Calculations on monoclinic AgBi2GaO5 (P21) with r2SCAN+rVV10 yield a volume of 15 Å³/atom.